Calculated properties

* Si3Ta3W (space group #160): DFT-r2SCAN ΔEf 0.20 eV atom⁻¹
* CrN2 (space group #187): ωB97X calculated Eg^dir 4.570 eV
* CuMn2Se4 (space group #227), up-up-down-down antiferromagnetic order: DFT (LDA) largest atomic spin magnetic moment 2.455 Bohr magnetons, energy difference ΔE with respect to the FM-initialised solution 23.14 meV per Mn atom
* As2Pd5Sn (space group #71): DFT-HSE06 calculated VBM–CBM gap 0.00 eV
* CNb2Pb (space group #194): DFT-r2SCAN electronic density of states near the Fermi level (within about 0.2 eV) 0.429 states/eV per atom
* Br3In2Na (space group #71): DFT (LDA) average electron effective mass 0.38 mₑ
* Co4MgS8Zn (space group #216), biaxial ε∥ = -1%, (111) plane: evGW@r2SCAN (remark: doubtful: the k-points may have missed a band edge, or a crossing of bands) calculated VBM–CBM gap 1.72 eV
* CoIrZr2 (space group #166), under +2.25% shear between [110] and [001]: BEEF-vdW calculated VBM–CBM gap 0.00 eV
* C3La2W2 (space group #12): vdW-DF2 electronic density of states near the Fermi level (within about 0.2 eV) 0.402 states/eV per atom
* B5N3As2 (space group Cm): MACE-MPA-0 (machine-learned potential) (remark: doubtful: it relaxed to a cell whose proportions differ from the given one's by over 8%) arithmetic mean of the Voigt and Reuss shear moduli 127.7 GPa, VRH Young's modulus 316.7 GPa, ν_VRH 0.240, Vickers hardness (empirical model) 19.29 GPa, polycrystalline longitudinal sound velocity 8.942 km/s, polycrystalline transverse sound velocity 5.231 km/s
* CoGeNi3Si3 (space group #6): PET-OMat-S (machine-learned potential) bulk modulus B0 165 GPa
* AgCaFTe (space group #129), +0.5% uniaxial deformation along [001]: AM05 (remark: doubtful) hole effective mass mh* harmonically averaged over directions 0.416 mₑ
* CMgZr3 (space group #221): MACE-MPA-0 (machine-learned potential) bulk modulus B0 113 GPa
* chalcostibite CuSbS2 (space group Pnma), -2.4% uniaxial strain along [010]: DFT-PBEsol calculated VBM–CBM gap 0.59 eV [measured: unstrained CuSbS2 (Pnma): band gap = 1.5 eV (approximate)]
* FePdAs (space group P4/nmm): rVV10 ΔEf -0.14 eV atom⁻¹
* Pd6Si (space group #123): DFT-PBEsol electronic density of states near the Fermi level (within about 0.2 eV) 0.616 states/eV per atom